Simulation summary

1. BaAu3Si (R3), neutral Au vacancy, 35-atom cell, from the pure elements: DFT (PBEsol) formation energy 0.5 eV
2. LaY2In6 (P6/mmm), neutral Y-on-In antisite, 27-atom cell, from the pure elements: r2SCAN meta-GGA formation energy 0.6 eV
3. L12 Mn₃Ge (Pm3̄m), substitutional Re on the Mn site, 1-in-24 replacement: SevenNet-l3i5 (machine-learned potential) substitution energy -0.1 eV
4. rhombohedral Ca₃Gd₄O₉ (R3), substitutional Na on the Ca site (site 2 of 3), 1-in-6 replacement: DFT (PBEsol) lattice constant a 5.808 Å, lattice constant c 25.11 Å, mean distance from the doped site to its 3 nearest neighbours 2.405 Å, change in volume per atom -0.380 %
5. Nb2Te (C2/m): HSE06 hybrid DFT density of states within about 0.4 eV of the Fermi level 0.453 states/eV per atom
6. rhombohedral In₅Bi (101̄0) surface (R32), 9.9 Å thick: HSE06 hybrid DFT calculated band gap 0.0 eV
7. BaAu2 (I41/amd), (110) surface, 9.4 Å film: N12 (remark: doubtful) density of states within about 0.2 eV of the Fermi level 0.365 states/eV per atom
8. WMoSe2Te2 (Cm): r2SCAN-L hole mass (harmonic mean over directions) 1.620 m_e
9. rhombohedral Co₂CuSn₄ (R3̄m): DFT (PBEsol) lowest optical phonon at the zone centre (negative if imaginary) 82.79 cm⁻¹
10. trigonal HfNb₇C₆Si₂ (P3m1): r2SCAN+SOC formation energy -0.7 eV per atom
11. tetragonal strontium orthostannate (P4₂/ncm), substitutional P on the O site (site 1 of 3), 1-in-16 replacement: r2SCAN meta-GGA net spin moment of the cell 1 μB, largest spin moment on one atom 0.503 μB
12. monoclinic CsBC₂F₈ (P2₁/m), substitutional O on the F site (site 2 of 5), 1-in-16 replacement: DFT (PBEsol) net spin moment of the cell 1 μB, largest spin moment on one atom 0.290 μB
13. CaLaSi2 (Cmcm), (001) surface, 16.4 Å film: optB86b-vdW density of states within about 0.2 eV of the Fermi level 0.546 states/eV per atom
14. triclinic thallium tin trichloride (P1̄), substitutional In on the Sn site, 1-in-6 replacement: HSE06 hybrid DFT (remark: doubtful) calculated widest gap near the Fermi level 1.165 eV
15. Sr3NbAl2O9 (P-3m1): optB86b-vdW density of states within about 0.4 eV of the Fermi level 0.350 states/eV per atom
16. hexagonal platinum (101̄1) surface (P6₃/mmc), 8.6 Å thick: vdW-DF density of states within about 0.4 eV of the Fermi level 1.360 states/eV per atom
17. tetragonal PtNi₂CuAl₄ (P4mm): MACE-MPA-0 (machine-learned potential) elastic constant C44 90.54 GPa, Poisson's ratio (Hill average) 0.367, longitudinal speed of sound in a polycrystal 5.478 km/s, transverse speed of sound in a polycrystal 2.513 km/s, elastic Debye temperature 359.7 K
18. orthorhombic Sr₃Al₂Sn₂ (100) surface (Immm), 8.9 Å thick: PET-OMat-S (machine-learned potential) surface energy 0.7 J/m²
19. Sr2PtPd3Si4 (C222), neutral N interstitial, 30-atom cell, from the pure elements: r2SCAN meta-GGA formation energy 0.0 eV
20. orthorhombic Sc₆Au₅Ga (010) surface (Cmmm), 7.1 Å thick: DFT (PBEsol) (remark: doubtful) density of states within about 0.2 eV of the Fermi level 0.897 states/eV per atom
21. hexagonal Cs₆AgAuO₂ (P6̄m2): SevenNet-l3i5+D3(BJ) (machine-learned potential) highest zone-centre vibration of the computed cell 246.0 cm⁻¹, energy of mixing from Cs3AuO and Cs3AgO in the P63/mmc structure 0.293 meV/atom
22. NaLuPo2 (R-3m): DFT (PBEsol) (remark: without LO-TO splitting) highest zone-center phonon 148 cm⁻¹
23. TiFeAs (P-62m): rSCAN (remark: doubtful: it includes the strain energy of another functional's geometry) formation energy -0.6 eV per atom
24. trigonal Ga₈Se₃S₅ (P3m1), neutral S monovacancy (site 2 of 5), 48-atom supercell, elemental reference states: DFT-LDA (remark: doubtful: it includes the strain energy of another functional's geometry) formation energy 3.4 eV
25. cubic AgS₂ (001) surface (Pa3̄), 6.1 Å thick: r2SCAN meta-GGA calculated band gap 0.0 eV
26. tetragonal CoPtCuAl₅ (110) surface (P4mm), 6.0 Å thick: DFT (PBEsol) work function 4.7 eV
27. tetragonal Ni₄Cu₄Zn (I4/mmm): PET-OMat-S (machine-learned potential) (remark: without LO-TO splitting) highest zone-center phonon 249 cm⁻¹
28. cubic Y₄Se₃S (Pm3̄m), neutral S-on-Se antisite, 32-atom supercell, elemental reference states: SCAN (remark: doubtful: it includes the strain energy of another functional's geometry) formation energy -0.7 eV
29. RbSe (P31m): r2SCAN meta-GGA lattice constant a 9.346 Å, lattice constant c 6.251 Å
30. orthorhombic AlB₂PAs₂ (100) surface (Imm2), 3.5 Å thick: GW (G₀W₀@PBEsol) calculated smallest direct gap 2.862 eV
31. VPt4S3Se7 (Cm), sheet, 2 layers: r2SCAN+D3(BJ) mean distance to the nearest neighbour 2.436 Å, height between the outermost atoms 8.848 Å, mean spacing of the layers 5.558 Å
32. hexagonal Ti₆NiAl₂ (P6̄2m), neutral Ti monovacancy (14-fold site), supercell size: 27 atoms: EV93 density of states within about 0.4 eV of the Fermi level 1.165 states/eV per atom